First-principles data

## ordered Ga0.75Al1.25O3 (space group R3c)
HSE06 hybrid DFT results
theoretical band gap: 6.3 eV

## ThAgAsO (space group P4/mmm)
r2SCAN meta-GGA results
theoretical band gap: 0.0 eV

## LuNi3Rh3As4 (space group P-6m2)
r2SCAN meta-GGA results
theoretical band gap: 0.0 eV

## Sc2O3 (space group R-3c)
HSE06 hybrid DFT results
theoretical band gap: 6.0 eV
experiment: Sc2O3 (Ia-3): band gap 6.0 eV (approximate)

## AgSr4LiAs2Te2 (space group Pmmn)
DD-RSH-CAM with spin-orbit coupling results
theoretical band gap: 1.7 eV

## Bi5K5Te4S6 (space group P-1)
HSE06 hybrid DFT results
theoretical band gap: 1.6 eV

## HfCeO2N (space group Pna21)
HSE06 hybrid DFT results
theoretical band gap: 3.3 eV

## NaInGeSe4 (space group I-4)
HSE06 hybrid DFT results
theoretical band gap: 2.7 eV

## Pt3SrO6 (space group C2/m)
HSE06 hybrid DFT results
theoretical band gap: 1.7 eV

## CaB5C2N2H3 (space group Cm)
HSE06 hybrid DFT results
theoretical band gap: 3.0 eV

## Th3P4-type trihafnium tetranitride
HSE06 hybrid DFT results
theoretical band gap: 1.9 eV
experiment: band gap 1.8 eV (cubic (c-Hf3N4))

## zinc-blende beryllium telluride
r2SCAN+rVV10 results
theoretical band gap: 2.3 eV
experiment: band gap 2.8 eV

## Pd3LaSi2 (space group Imma)
r2SCAN meta-GGA results
theoretical band gap: 0.0 eV

## Sr7Sc16TeSe32 (space group P-1)
HSEsol results
theoretical band gap: 1.4 eV

## Ga11Cs27Te10 (space group P3)
HSE06 hybrid DFT results
theoretical band gap: 1.1 eV

## B2SbAs (space group I-42d)
HSE06+D3 results
theoretical band gap: 1.5 eV